First-principles data

r²SCAN with HSE06 band edges gives the Vac$_{Ti}$ defect in Fe1 Pt1 Sb2 Ti2 in I-42d, No. 122 (remark: further charges may be stable) an unpaired-electron count n$_{unp}$ at a net charge of +1 of 3, an unpaired-electron count n$_{unp}$ at a net charge of 0 of 4, an unpaired-electron count n$_{unp}$ at a net charge of -2 of 2, an unpaired-electron count n$_{unp}$ at a net charge of -3 of 1 and an unpaired-electron count n$_{unp}$ at a net charge of -4 of 0.00.
r²SCAN with HSE06 band edges predicts that N on S's site in Cd4ZnS5 in R3m (site 3a at 0 0 0.65) has an unpaired-electron count n$_{unp}$ at a net charge of +2 of 1, an unpaired-electron count n$_{unp}$ at a net charge of +1 of 0.00, an unpaired-electron count n$_{unp}$ at a net charge of 0 of 1 and an unpaired-electron count n$_{unp}$ at a net charge of -1 of 0.00.
r²SCAN with HSE06 band edges gives the Ge$_{Zn}$ defect in ilmenite-type ZnGeO$_3$ an unpaired-electron count n$_{unp}$ at a net charge of +2 of 0.00, an unpaired-electron count n$_{unp}$ at a net charge of +1 of 1 and an unpaired-electron count n$_{unp}$ at a net charge of 0 of 0.00.
r²SCAN+rVV10 with HSE06 band edges gives the I$_{Se}$ defect in Ge1 P1 Rb3 Se7 in P-1, No. 2 (Wyckoff position 2i (0.47, 0.48, 0.7)) an unpaired-electron count n$_{unp}$ at a net charge of +1 of 0.00, an unpaired-electron count n$_{unp}$ at a net charge of 0 of 1 and an unpaired-electron count n$_{unp}$ at a net charge of -1 of 0.00.
r²SCAN with HSE06 band edges gives the Vac$_{Ta}$ defect in tri-α-PbO2-type ZnTa$_2$O$_6$ (Wyckoff site 4c, atomic coordinates 0, 0.78, 0.25) an unpaired-electron count n$_{unp}$ at a net charge of +3 of 2, an unpaired-electron count n$_{unp}$ at a net charge of +2 of 1, an unpaired-electron count n$_{unp}$ at a net charge of +1 of 0.00, an unpaired-electron count n$_{unp}$ at a net charge of 0 of 1, an unpaired-electron count n$_{unp}$ at a net charge of -1 of 2 and an unpaired-electron count n$_{unp}$ at a net charge of -5 of 0.00.
r²SCAN+rVV10 with HSE06 band edges predicts that the Te$_{Sb}$ defect in La3 S6 Sb1 in Cmc2$_1$, No. 36 has an unpaired-electron count n$_{unp}$ at a net charge of +1 of 0.00, an unpaired-electron count n$_{unp}$ at a net charge of 0 of 1 and an unpaired-electron count n$_{unp}$ at a net charge of -1 of 0.00.
r²SCAN+rVV10 with HSE06 band edges predicts that As on Te's site in Al2Te5 in C2/m (site 4i at 0.41 0 0.12) has an unpaired-electron count n$_{unp}$ at a net charge of 0 of 1 and an unpaired-electron count n$_{unp}$ at a net charge of -1 of 0.00.
r²SCAN with HSE06 band edges predicts that Al on Si's site in Ca2ThSi8O20 in I422 has an unpaired-electron count n$_{unp}$ at a net charge of 0 of 1 and an unpaired-electron count n$_{unp}$ at a net charge of -1 of 0.00.